First-principles data

When AlMe2(OiPr) adsorbed on TiN(111), with a full layer of NH in the places of the next N (adsorbed without dissociation, 1.08/nm²) is calculated with rev-vdW-DF2 (remark: an idealized termination), the shortest bond from adsorbate Al to surface N is 2.00 angstrom.
We ran rev-vdW-DF2//r2SCAN+rVV10 on the reaction O-H* + MoO2Cl2 → O-MoO2Cl* + HCl at a full inhibitor layer of CF3COOH (bound by CF3COOH + OH* → C2O2F3* + H2O; 3.4 per nm²) on amorphous SiO2 with 4.1 OH per nm² (1.45 nm² cell) (remark: not checked against measurements; one patch of a glass that a learned potential made; the slab has a lower form) and found that its TS energy relative to separated reactants is 1.14 eV, its surface reaction barrier starting from the adsorbed state is 1.49 eV, its reaction energy from the separated reactants to the adsorbed products is 0.60 eV and its reaction energy from the separated reactants to the separated products is 0.85 eV.
When the MoSi₂(110) surface step Si₂H₆(a) → SiH₃SiH₂(a) + H(a) (tetragonal phase, Mo/Si-terminated) is calculated with rev-vdW-DF2 (remark: it probably has a faster way to split), the silicon-hydrogen distance in the activated complex (bond being broken) is 3.41 angstrom, the imaginary frequency of the transition state (magnitude, rigid slab) is 514 cm⁻¹, the total net Bader charge of the adsorbed species in the TS geometry is -0.98 e and the E_ZPE(TS) − E_ZPE(IS) is -0.05 eV.
When rutile TiO2 with 4 Ce for Ti in 8 formula units (one quasi-random cell, stress-free, space group P1, the ideal rutile cell's axes a ≤ b) is calculated with PBEsol on r2SCAN+rVV10 geometries (remark: not checked against measurements; the rutile cell is partly reconstructed), the average Born effective charge of O along the a axis is -2.63 e, the mean Born effective charge Z*bb of O is -2.71 e and the average dynamical effective charge of oxygen in the c direction is -3.22 e.
When one triplet O2 molecule in Si₃₂C₁₆O₄₈H₃₂ model of organosilicate glass (SiCOH) in which one bridge in four is CH₂ (deepest energy well in a single cell, centered 3.05 Å from the closest atom of the undisturbed matrix, with a closest contact of 2.65 Å between O and H) is calculated with r2SCAN+rVV10 (remark: not checked against measurements; the glass is a bond-switching model; the search can miss sites where the gas takes an electron or reacts), the incorporation energy relative to the isolated gas species (negative if bound) is -0.29 eV and the zero-point energy (ZPE) contribution to the energy of solution is 0.02 eV.
When an In atom (bonded to 6 O; 3.89 Å from the defect) at an O vacancy (charge 0; the missing O was bonded to 2 In and 1 Ga; nearest metals In at 1.7 Å, In at 2.1 Å, Ga at 2.4 Å, Ga at 3.1 Å and Ga at 3.4 Å) in melt-quenched amorphous InGaZnO₄ (quench rate 270 K/ps) is calculated with r2SCAN meta-GGA (remark: such values missed their lab check, which had only other elements; a learned potential made the glass; the structure isn't a minimum in HSE06), the C_Q (e²qQ/h) of ¹¹⁵In is -209 MHz and the asymmetry parameter of the nuclear quadrupole interaction is 0.75.
We ran r2SCAN+rVV10 on the reaction Ru(EtCp)(dmpd) → C14H19Ru* + H* (by C-H scission; Ru(EtCp)(dmpd) = (2,4-dimethylpentadienyl)(ethylcyclopentadienyl)ruthenium) at a full inhibitor layer of trimethoxy(propyl)silane (bound by Si(nPr)(OMe)3 → SiC6H15O3* + ½ H2; 1.9 per nm²), less one molecule per cell, on bare Ru(0001) (1.57 nm² cell) and found that its dTS(C–H), reacting atoms is 1.48 angstrom, its dTS(H–Ru), reacting atoms is 1.70 angstrom and its dTS(C–Ru), reacting atoms is 2.14 angstrom.
We ran r2SCAN+rVV10 on a Pca2_1 HfO₂ (111) slab in vacuum (6 cation layers) (polar axis ∥ c, adsorbate-free) (remark: this method missed its lab check) and found that its interlayer relaxation between cation layers 1 and 2 relative to the bulk (numbered from the positive polar surface) is 0.2 %, its interlayer relaxation between cation layers 2 and 3 relative to the bulk (numbered from the positive polar surface) is 0.7 %, its interlayer relaxation between cation layers 3 and 4 relative to the bulk (numbered from the positive polar surface) is 0.7 %, its interlayer relaxation between cation layers 4 and 5 relative to the bulk (numbered from the positive polar surface) is 0.6 % and its interlayer relaxation between cation layers 5 and 6 relative to the bulk (numbered from the positive polar surface) is 0.2 %.
When interstitial C in diamond cubic Si (Fd-3m) (charge -1, spin 1/2, about Cs symmetry, nucleus: Si with 4 Si at 2.36 to 2.44 Å, 5.72 Å from the atom with the most spin) is calculated with HSE06 hybrid DFT (remark: the isotropic part lacks core polarization), the smallest-magnitude principal value of the ²⁹Si hyperfine tensor is -70.0 MHz, the ²⁹Si principal hyperfine coupling constant (intermediate in magnitude) is -70.4 MHz and the ²⁹Si principal hyperfine coupling constant of largest magnitude is -81.7 MHz.
We ran HSE06 on r2SCAN+rVV10 geometries on zinc blende ZnO doped with 50% Ca on the cation sites (stress-free, Zn₂₄Ca₂₄O₄₈ SQS supercell, one configuration) (remark: not checked against measurements) and found that its energy above the wurtzite phase is 73.6 meV per formula unit.
When a Ga atom (bonded to 4 O; 3.14 Å from the defect) at interstitial H (charge -1; as a hydroxyl; nearest metals Zn at 2.6 Å, In at 2.6 Å, In at 2.7 Å, Ga at 3.0 Å and Ga at 3.1 Å) in amorphous In-Ga-Zn oxide (In:Ga:Zn = 1:3:2) is calculated with HSE06 on r2SCAN geometries (remark: such values missed their lab check; a learned potential made the glass; metals trap two of the electrons, and in HSE06 such forms are almost never as stable as charge +1), the NQCC C_Q for Ga-71 is -12.2 MHz.
When the reaction N-H* + MoO2(acac)2 → N-MoO2(acac)* + Hacac (MoO2(acac)2 = bis(acetylacetonato)dioxomolybdenum) at a full inhibitor layer of acetic acid (bound by AcOH + NH2* → C2H3O2* + NH3; 4.3 per nm²) on amorphous Si3N4 with 4.3 NH2 and 4.3 NH per nm² (1.16 nm² cell, gas at 10 Pa) is calculated with transition-state theory on HSE06-D3(BJ)//r2SCAN+rVV10 (remark: not checked against measurements; an unconfirmed saddle; its edge-sharing tetrahedra may be unusually reactive; one patch of a glass that a learned potential made; the slab has a lower form; with estimated vibrations), the Ea(from adsorbed state, 250 °C) in the Arrhenius rate law is 2.15 eV, the log10 k_fwd (k_fwd in s⁻¹, adsorbed reactant) at 250 °C is -10.3, the common logarithm of the rate coefficient for the reverse process (per second) at 250 °C is 1.1 and the log10 of the reactive sticking coefficient at 250 °C is -19.4.
When the etch step (*Ge)(*GeH)2GeH + H2(g) → (*Ge)(*GeH)GeH2 + *GeH2 (H2 breaking the Ge-Ge chain bond) on slab of Ge(110) whose top-layer atoms are each capped with one H (cell area 1.36 nm²) is calculated with HSE06-D3(BJ)//r2SCAN+rVV10 with a ωB97M-V cluster correction (remark: not checked against measurements), the pre-reaction adsorption energy (negative = favorable) is -0.04 eV and the energy change on forming the product from the separated reactants is 0.83 eV.
When the reaction HCl* → Cl* + H* on Ni/Si-terminated NiSi(010) (axes b < a < c) is calculated with harmonic transition-state theory on rev-vdW-DF2 (remark: this method missed its lab check on barriers), the log10 k_fwd (s⁻¹) at 200 °C is 11.7, the log10 k_fwd (s⁻¹) at 300 °C is 11.7, the log10 k_fwd (s⁻¹) at 400 °C is 11.7, the base-10 logarithm of the per-site reverse rate constant in s⁻¹ at 300 °C and unit coverages is -0.4 and the log10 of the reactive sticking coefficient at 300 °C is -0.5.
When Pt in place of one Rh atom 0.2 Å below the Al/Rh-terminated RhAl(110) surface is calculated with BEEF-vdW on rescaled rev-vdW-DF2 geometries (remark: the same calculation in rev-vdW-DF2 missed its lab check on pure metals), the Pt-for-Rh substitution energy vs. solid platinum and rhodium is -0.37 eV and the solute segregation energy (zero at the corresponding site 4.3 Å deep, negative where this site is more stable) is -0.73 eV.
When Cl_O in amorphous In-Ga oxide (In:Ga = 2:1) (O site, pre-defect bonds 1.87/1.89 Å to Ga and 2.41/2.47 Å to In, EF = EC, vs. ½Cl₂ and ½O₂) is calculated with HSE06 hybrid DFT (remark: a learned potential made the glass; not checked against measurements; one site in one model), the formation energy of the defect in the +1 charge state is 2.27 eV and the formation energy of the defect in the -1 charge state is 3.67 eV.
When the surface reaction SiHN(C(CH₃)(NCH₃))(CH₃)(ads) → Me-amd(ads) + SiH(ads) on NiSi₂(111) (Si termination) (Me-amd: N,N'-dimethylacetamidinate) is calculated with harmonic transition-state theory on RPBE//rev-vdW-DF2 (remark: the barrier may be too low, as DFT didn't follow the whole path), the log10 k_fwd (s⁻¹) at 200 °C is 8.8, the log10 k_fwd (s⁻¹) at 300 °C is 9.7, the log10 k_fwd (s⁻¹) at 400 °C is 10.3 and the base-10 logarithm of the per-site reverse rate constant in s⁻¹ at 300 °C and unit coverages is 7.9.
We ran r2SCAN meta-GGA on an O atom (bonded to 2 In and 1 Ga; 2.94 Å from the defect) at interstitial H (charge +1; as a hydroxyl; nearest metals In at 2.5 Å, Ga at 2.5 Å, In at 2.6 Å, Ga at 3.0 Å and Ga at 3.0 Å) in amorphous 1:2:1 indium-gallium-zinc oxide (remark: such values missed their lab check; a learned potential made the glass; includes a lasting rearrangement of the glass) and found that its oxygen-17 quadrupolar coupling C_Q is 4.58 MHz and its asymmetry parameter of the nuclear quadrupole interaction is 0.66.
We ran PBEsol on HSE06 geometries on a Cr_Ga center in GaN (charge +1, spin 1, about C3v symmetry, nucleus: Ga with 4 N at 1.93 to 2.00 Å, 3.18 Å from the atom with the most spin, mean of 3 alike) and found that its e²qQ/h for ⁶⁹Ga is 17.1 MHz and its Voronoi atomic spin population ρ is 0.008 electrons.
We ran ωB97X-D3(BJ) on the transition state for gas-phase ligand exchange between SiH(CH₃)₃ and Al(CH₃)₃ to give Si(CH₃)₄ and AlH(CH₃)₂ (reaction path with 2S+1 = 1) and found that its r(Si–H) for the bond being broken is 1.69 angstrom, its Mayer bond order for the Si-H bond being cleaved is 0.43, its r(Al–C) for the bond being broken is 2.05 angstrom, its Mayer bond order for the Al-C bond being cleaved is 0.69, its Si···C separation in the nascent bond is 2.39 angstrom and its Si–C Mayer bond order (forming bond) is 0.43.
When the second intermediate in the aqueous cleavage of the Si-Si bond of SiH(SiH3)2-SiH3 (a cluster model of silicon) by water (helped by ethylenediamine) (3 further explicit waters, etchant at 1 mol/L, associative path; at this point: with the bond broken and a new group on the center) is calculated with ωB97M-V/SMD//B3LYP-D4, the q_IAO(central Si) is 0.71 e, the intrinsic atomic orbital (IAO) charge of the departing silicon is -0.30 e and the WBI(Si–O, new bond) is 0.88.
When an Al_Si center in TiSi₂ (Cmcm) (4c silicon site, first neighbor another silicon atom 2.38 Å away) is calculated with LAK + defect scattering theory (remark: not checked against measurements), the Tr(Δρ0)/(3c) (c → 0) is 5.47 μΩ cm per at.%.
When bcc W(110) with 7.9 H atoms per nm², deposited at random and annealed (mean of 2 samples, 114 Å² surface cell) is calculated with PBEsol with spin–orbit coupling + Boltzmann transport (remark: the same calculation in r2SCAN missed its lab check), the non-specularity 1 − p of electron scattering (0 if specular) is 0.256, the resistivity increase due to surface scattering times film thickness, per surface, for thick films, averaged over the direction of current flow is 4.03 μΩ cm nm, the (ρ_film − ρ0)·t/2 for a thick film with two identical surfaces, j ∥ [001] is 3.54 μΩ cm nm and the (ρ_film − ρ0)·t/2 for a thick film with two identical surfaces, j ∥ [11̄0] is 4.54 μΩ cm nm.
We ran r2SCAN meta-GGA on migration of the gold interstitial in zinc-blende SiGe (an ordered alloy, path: the lowest for long-range travel, charge -1) (remark: not checked against measurements) and found that its diffusion barrier is 0.66 eV.
We ran PBE0-D4//rev-vdW-DF2 on the sublimation Ga2(NEt2)2(tBu)2Cl2(s) → Ga2(NEt2)2(tBu)2Cl2(g) (P1̄ phase, molecular solid, 1 formula unit in each primitive cell) (remark: the same calculation in rev-vdW-DF2 missed its lab check on differences between like compounds) and found that its electronic energy change on sublimation (no vibrational terms) is 118.5 kJ/mol, its enthalpy of sublimation at 298 K is 115.6 kJ/mol and its van der Waals (D4) contribution to the static-lattice sublimation energy is 128.3 kJ/mol.
We ran HISS on a Si_N center in AlN (spin state with total moment 3 μB for defect charge +2 and 2 μB for defect charge +1) (remark: the spin is unsure) and found that its mass-weighted lattice relaxation ΔQ between the +2 and +1 charge states is 1.49 amu^½ Å and its largest atomic displacement between the +2 and +1 charge states is 0.15 angstrom.
We ran harmonic transition-state theory on optB88-vdW//rev-vdW-DF2 on the reaction SiH3I* → SiH3* + I* on Si-terminated ZrSi2(021) (axes c < a < b) (remark: the same calculation in rev-vdW-DF2 missed its lab check on barriers) and found that its log10 k_fwd (s⁻¹) at 200 °C is 11.9, its log10 k_fwd (s⁻¹) at 300 °C is 12.0, its log10 k_fwd (s⁻¹) at 400 °C is 12.0, its base-10 logarithm of the per-site reverse rate constant in s⁻¹ at 300 °C and unit coverages is -3.0 and its log10 of the reactive sticking coefficient at 300 °C is -0.1.
When the gas-phase dissociative ionization e⁻ + CCl2I → CCl2⁺ + I + 2 e⁻ is calculated with ωB97M-V//ωB97X-D3(BJ) (remark: not checked against measurements), the thermochemical threshold at 0 K is 10.67 eV.
We ran LAK on r2SCAN geometries on an O atom (bonded to 2 In and 1 Zn; to 2 In, 1 Ga and 1 Zn without the defect; 3.93 Å from the defect) at an O vacancy holding one H (charge -1; as H on metal; the missing O was bonded to 3 Ga; nearest metals Ga at 1.8 Å, Ga at 2.0 Å, Ga at 2.3 Å, In at 2.8 Å and Ga at 2.9 Å) in amorphous 1:4:1 indium-gallium-zinc oxide (remark: such values missed their lab check; a learned potential made the glass; metals trap two of the electrons, and in HSE06 such forms are almost never as stable as charge +1; includes a lasting rearrangement of the glass) and found that its oxygen-17 quadrupolar coupling C_Q is 4.65 MHz.
We ran G0W0 from r2SCAN + r2SCAN relaxation energies on an Agᵢ center in m-ZrO₂ (remark: a lower state may be missing; less sure for a partly filled d or f shell; the host's gap may be too narrow; not converged with the cell's size; not checked against measurements) and found that its double donor level (2+/+) above Ev is 1.45 eV and its transition level (+/-) above Ev is 4.64 eV.
When an O atom (bonded to 3 In and 1 Zn; 3.64 Å from the defect) at an O vacancy (charge +2; the missing O was bonded to 3 In; nearest metals In at 2.2 Å, In at 2.2 Å, In at 2.8 Å, In at 3.3 Å and In at 3.6 Å) in a-In-Zn-O (cation ratio In:Zn = 2:1) is calculated with r2SCAN meta-GGA (remark: not checked against measurements; a learned potential made the glass; includes a lasting rearrangement of the glass; without the cell's charged background, about 0.2 eV higher per unit of positive charge; with the core hole its sign may differ), the initial-state contribution to the O 1s binding energy shift from the average over O atoms in the defect-free film is 0.55 eV and the ΔEB(O 1s, initial state) with respect to the same site in the defect-free cell is 0.31 eV.
We ran PBEsol on r2SCAN geometries on a Mn_Ta center in TaC (Fm3̄m) (remark: not checked against measurements) and found that its solution energy of Mn relative to bulk Mn and bulk Ta is 2.51 eV.